Computed values

formula; case; functional; remark; result
near-interfacial V_O in an amorphous HfO2/InGaZn4O7 bilayer, both layers amorphous; 1.0 Å into the amorphous HfO2 from interface 1, total charge 0, reaction: the O vacancy + H2 → 2 H on its cations; RPBE; "one path at one site in one model; not checked against measurements"; "forward activation energy 0.12 eV; E_a,rev 1.33 eV; reaction energy (negative = exothermic) -1.20 eV"
regular In-O bond near the boundary between an amorphous SiO2 layer and its amorphous InGaZnO4 underlayer (model 2); 0.4 Å into the amorphous SiO2 from interface 1, total charge 0, reaction: among the atoms of In-O + H2, a step that breaks H-H and forms In-H and O-H; RPBE; "one path at one site in one model; a more direct path may be much lower; not checked against measurements"; "forward activation energy 1.63 eV; E_a,rev 0.21 eV"
V_O near the interfaces of a HfO2/SiO2 bilayer on Si(001); 0.3 Å into the Si from interface 1, the upper (001) face of Si against SiO2, total charge 0, reaction: among the atoms of Si-Si + HCl, a step that breaks Si-Si, Hf-Cl and O-H and forms Si-H, Si-Cl and Si-H; HSE; "one path at one site in one model; a more direct path may be much lower; an end point may not be fully relaxed; more than one step, with one saddle converged; not checked against measurements"; forward activation energy 1.97 eV
defect-free Al–O bond near the amorphous Al2O3/bixbyite In2O3(001) heterointerface; 2.0 Å into the amorphous Al2O3 from interface 2, total charge 0, reaction: Al-O + H2 → Al-H + H-O; RPBE; "one path at one site in one model; may include a change elsewhere in the stack; an end point may not be fully relaxed; the path dips below its start; not checked against measurements"; "forward activation energy 0.23 eV; reaction energy (negative = exothermic) -0.25 eV"
a regular O atom near the interface of amorphous Al2O3 on amorphous InGaZnO4; 2.4 Å into the amorphous InGaZnO4 from interface 1, total charge +1, reaction: O-H → H on another O, sought towards the channel's middle; HSE; "one path at one site in one model; may include a change elsewhere in the stack; not checked against measurements"; forward activation energy 0.21 eV
unsaturated Si bond (backing atoms Ge, Ge, O) in the vicinity of the boundary between HfO2/SiO2 and Si0.75Ge0.25(001) constrained to the Si in-plane lattice parameter; 0.4 Å into the Si0.75Ge0.25 from interface 4, the lower (001) face of Si0.75Ge0.25 against SiO2, total charge 0, reaction: Si-H + H′2 → Si-H′ + HH′; r²SCAN; "one path at one site in one model; the reactants have a lower arrangement; the same calculation in HSE06 missed its lab check"; "forward activation energy 1.66 eV; reaction energy (negative = exothermic) -0.68 eV"
C dangling bond with three Si back bonds near the interface of SiO2 on 4H-SiC{0001} polar faces; 0.8 Å into the 4H-SiC from interface 2, the C face, (000-1), of 4H-SiC against SiO2, total charge 0, reaction: C-F + H2O → C-OH + HF; r²SCAN; "one path at one site in one model; an end point may not be fully relaxed; the reactants have a lower arrangement; not checked against measurements"; "forward activation energy 3.76 eV; reaction energy (negative = exothermic) -0.08 eV"
Si2N2O layer on Si(001); Si dangling bond (backed by three Si, a centre of the Pb family) near the interface, 0.8 Å into the Si from interface 1, total charge 0, reaction: Si• + H2 → Si-H + H; RPBE; "one path at one site in one model; the released atom ends up bonded, not free; an end point may not be fully relaxed; more than one step, with one saddle converged; the path dips below its start; the same calculation in HSE06 missed its lab check"; forward activation energy 1.03 eV
regular Hf-O bond near the interface of amorphous HfO2 on monolayer WS2; 2.2 Å into the amorphous HfO2 from interface 1, total charge 0, reaction: Hf-O + H2 → Hf-H + H-O; RPBE; "one path at one site in one model; not checked against measurements"; "forward activation energy 0.52 eV; E_a,rev 0.09 eV; reaction energy (negative = exothermic) 0.43 eV"
Si dangling bond with three Si back-bonds near the SiO2/Si0.75Ge0.25(001) interface, the Si0.75Ge0.25 strained to Si; 0.8 Å into the Si0.75Ge0.25 from interface 2, total charge 0, reaction: Si• + H2 → Si-H + H; LC-ωPBE; "one path at one site in one model; the released atom ends up bonded, not free; an end point may not be fully relaxed; the same calculation in HSE06 missed its lab check"; forward activation energy 1.15 eV
near-interfacial V_O in an amorphous HfO2/Al2O3 bilayer, both layers amorphous; 0.9 Å into the amorphous Al2O3 from interface 1, total charge +2, reaction: H in the O vacancy + H on a nearby anion → the vacancy + H2; r²SCAN; "one path at one site in one model; the reactants have a lower arrangement; not checked against measurements"; "forward activation energy 0.09 eV; reaction energy (negative = exothermic) -2.02 eV"
near-interfacial V_O in an amorphous HfO2/InGaZnO4 bilayer, both layers amorphous; 0.1 Å into the amorphous InGaZnO4 from interface 2, total charge +1, reaction: H in the O vacancy → the vacancy + H on a nearby anion; HISS; "one path at one site in one model; not checked against measurements"; forward activation energy 1.43 eV
Ga DB (As_2O back-bonded) near Al2O3/GaAs(001) with Ga termination; 0.5 Å into the GaAs from interface 2, the lower cation-terminated (001) face of GaAs against Al2O3, total charge 0, reaction: Ga• + H2 → Ga-H + H; r2SCAN+rVV10; "one path at one site in one model; the released atom ends up bonded, not free; not checked against measurements"; "forward activation energy 0.60 eV; E_a,rev 0.49 eV; reaction energy (negative = exothermic) 0.11 eV"
near-interfacial N-centered dangling bond (back-bond atoms: 2 Si) in a nitrided-SiO2-on-Si(001) structure; 1.9 Å into the amorphous SiO2 from interface 2, total charge +1, reaction: N-H → bare N + H in a nearby bond; HISS; "one path at one site in one model; a carrier stays in the bands, so the reacting atoms have another charge; not checked against measurements"; "forward activation energy 4.29 eV; E_a,rev 1.04 eV; reaction energy (negative = exothermic) 3.24 eV"
near-interfacial V_O in an amorphous Al2O3/InGa3Zn2O8 bilayer, both layers amorphous; 6.7 Å into the amorphous InGa3Zn2O8 from interface 2, total charge +2, reaction: H in the O vacancy + H on a nearby anion → the vacancy + H2; HISS; "one path at one site in one model; the reactants have a lower arrangement; not checked against measurements"; "forward activation energy 1.38 eV; reaction energy (negative = exothermic) 1.09 eV"
near-interface regular Ga–O bond, a-HfO2 on a-InGa3Zn2O8; 2.2 Å into the amorphous InGa3Zn2O8 from interface 1, total charge 0, reaction: Ga-O + H2O → Ga-OH + H-O; HISS; "one path at one site in one model; an end point may not be fully relaxed; may include a change elsewhere in the stack; not checked against measurements"; "forward activation energy 0.54 eV; E_a,rev 0.43 eV; reaction energy (negative = exothermic) 0.11 eV"
a Si dangling bond (backed by three Si) near the interface of Al2O3 on Si(001); 0.5 Å into the Si from interface 2, the lower (001) face of Si against Al2O3, total charge 0, reaction: Si• + HF → Si-F + H; LC-ωPBE; "one path at one site in one model; the released atom ends up bonded, not free; an end point may not be fully relaxed; more than one step, with one saddle converged; the path dips below its start; not checked against measurements"; forward activation energy 0.80 eV
regular Hf-O bond near the interface of monoclinic HfO2(001) on amorphous SiO2; 0.3 Å into the monoclinic HfO2 from interface 1, total charge 0, reaction: Hf-O + HF → Hf-F + H-O; r2SCAN+rVV10; "one path at one site in one model; the bonds that change differ from those named; not checked against measurements"; "forward activation energy 0.25 eV; E_a,rev 0.37 eV; reaction energy (negative = exothermic) -0.12 eV"
regular Al-O bond near the interface of Al2O3 on As-terminated In0.5Ga0.5As(001); 1.0 Å into the amorphous Al2O3 from interface 1, the upper As-terminated (001) face of In0.5Ga0.5As against Al2O3, total charge 0, reaction: Al-O + H2O → Al-OH + H-O; r²SCAN; "one path at one site in one model; the bonds that change differ from those named; the reactants have a lower arrangement; not checked against measurements"; "forward activation energy 1.00 eV; reaction energy (negative = exothermic) -1.72 eV"
near-interfacial V_O in an amorphous Al2O3/InGaZn4O7 bilayer, both layers amorphous; 6.4 Å into the amorphous InGaZn4O7 from interface 1, total charge +1, reaction: H in the O vacancy → the vacancy + H on a nearby anion; HISS; "one path at one site in one model; not checked against measurements"; forward activation energy 1.10 eV
C dangling bond back-bonded to three Si atoms near the Al2O3/4H-SiC(0001) interface; 1.0 Å into the 4H-SiC from interface 2, the C face, (000-1), of 4H-SiC against Al2O3, total charge 0, reaction: among the atoms of C• + H2, a step that breaks C-H and Al-H and forms C-H, Al-H and Al-H; r²SCAN; "one path at one site in one model; a more direct path may be much lower; an end point may not be fully relaxed; more than one step, with one saddle converged; the path dips below its start; the same calculation in HSE06 missed its lab check"; forward activation energy 0.23 eV
Si2N• center near the Si3N4/Si(001) interface; 0.1 Å into the Si from interface 2, total charge 0, reaction: N• + H2 → N-H + H; HSE; "one path at one site in one model; the released atom ends up bonded, not free; not checked against measurements"; forward activation energy 0.08 eV
a regular Hf-O bond near the interface of amorphous HfO2 on amorphous In2O3; 1.5 Å into the amorphous HfO2 from interface 2, total charge 0, reaction: Hf-O + H2O → Hf-OH + H-O; RPBE; "one path at one site in one model; the bonds that change differ from those named; not checked against measurements"; "forward activation energy 0.55 eV; E_a,rev 0.41 eV; reaction energy (negative = exothermic) 0.13 eV"
a regular Si-Si bond near the interface of SiO2 on Si0.5Ge0.5(001) strained to Si; 1.6 Å into the Si0.5Ge0.5 from interface 1, total charge 0, reaction: Si-Si + HF → Si-F + H-Si; r²SCAN; "one path at one site in one model; not checked against measurements"; forward activation energy 1.89 eV
a Ga dangling bond (backed by three N) near the interface of Si3N4 on the polar faces of GaN; 0.6 Å into the GaN from interface 1, the Ga face, (0001), of GaN against Si3N4, total charge 0, reaction: Ga-H + HF → Ga-F + H2; r²SCAN; "one path at one site in one model; a doubtful saddle; no saddle lies above both ends; not checked against measurements"; "forward activation energy 0.00 eV; E_a,rev 0.89 eV"
near-interface regular In–O bond, a-Al2O3 on a-In3GaZn2O8; 1.7 Å into the amorphous In3GaZn2O8 from interface 1, total charge 0, reaction: among the atoms of In-O + HF, a step that breaks In-O, Zn-O, O-Al and O-H and forms Ga-F, In-O, In-O and O-H; r²SCAN; "one path at one site in one model; a more direct path may be much lower; not checked against measurements"; "forward activation energy 0.73 eV; E_a,rev 1.64 eV"
Ge dangling bond with three Ge back-bonds in the near-interface region of Ge(001) covered by HfO2; 0.7 Å into the Ge from interface 2, the lower (001) face of Ge against HfO2, total charge +1, reaction: Ge-H + H in a bond of the channel → bare Ge + H2; r²SCAN; "one path at one site in one model; an end point may not be fully relaxed; may include a change elsewhere in the stack; more than one step, with one saddle converged; the reactants have a lower arrangement; not checked against measurements"; forward activation energy 0.91 eV
O vacancy near the interface of amorphous HfO2 on one-layer MoS2; 3.1 Å into the amorphous HfO2 from interface 1, total charge +1, reaction: H in the O vacancy → the vacancy + H on a nearby anion; HSE06+D3(BJ); "one path at one site in one model; not checked against measurements"; forward activation energy 2.43 eV
near-interface Ge dangling bond with two O and one Ge back-bonds at GeO2 on Ge(001) (model 2); 1.1 Å into the amorphous GeO2 from interface 1, total charge 0, reaction: Ge• + H2O → Ge-OH + H; r²SCAN; "one path at one site in one model; the released atom ends up bonded, not free; an end point may not be fully relaxed; more than one step, with one saddle converged; the path dips below its start; not checked against measurements"; forward activation energy 1.40 eV
an N dangling bond (backed by two Si) near the interface of Si3N4 on the polar faces of Al0.25Ga0.75N; 2.4 Å into the amorphous Si3N4 from interface 2, the N face, (000-1), of Al0.25Ga0.75N against Si3N4, total charge 0, reaction: N• + H2 → N-H + H; LC-ωPBE; "one path at one site in one model; the released atom ends up bonded, not free; not checked against measurements"; forward activation energy 1.03 eV
O vacancy near the interface of orthorhombic Hf0.5Zr0.5O2(100) on amorphous SiO2; 1.8 Å into the orthorhombic Hf0.5Zr0.5O2 from interface 1, total charge +1, reaction: H in the O vacancy → the vacancy + H on a nearby anion; r²SCAN; "one path at one site in one model; not checked against measurements"; "forward activation energy 3.06 eV; E_a,rev 0.28 eV; reaction energy (negative = exothermic) 2.78 eV"